Calculated properties

Compound; Space group; Case; Method; Remark; Result; observed
trigonal AlCo3; P-3m1, #164; -; DFT (PBEsol); not the ground state; magnetic moment 1.01 μB/atom; -
NaCl-type TlI; -; -; GW (G₀W₀@LDA); -; calculated band gap 3.01 eV; TlI (Cmcm): band gap 2.8 eV
trigonal InCuCo; P3m1, #156; -; MACE-MPA-0 (machine-learned potential); without LO-TO splitting; highest zone-center phonon 195 cm-1; -
monoclinic Pb4S3Te; Cm, #8; -; AM05; -; calculated smallest direct gap 1.061 eV; -
tetragonal CuCo2; I4/mcm, #140; at 12 GPa; DFT-LDA; -; calculated band gap 0.00 eV; -
orthorhombic Al3As2Sb; Imm2, #44; -; DFT (PBEsol); -; bulk modulus 65 GPa; -
cubic AlCu2Ru; Fm-3m, #225; -; DFT (PBE); -; "density of states within about 0.2 eV of the Fermi level 0.596 states/eV per atom; mean Fermi velocity 3.795 10⁵ m/s"; -
Mo2S3Se; -; two-dimensional crystal, +2.4% biaxial strain in its plane; DFT (PBEsol); doubtful; ionization potential 5.89 eV; -